K2LiAlH6 (Fm-3m) by DFT-LDA => mean clamped-ion dielectric constant 3.728, orientationally averaged refractive index in the long-wavelength limit 1.931, birefringence Δn (ne − no) 0.000
AgI6InNaY (R3) by r2SCAN meta-GGA => lowest optical phonon frequency at Γ (imaginary shown as negative) 30.11 1/cm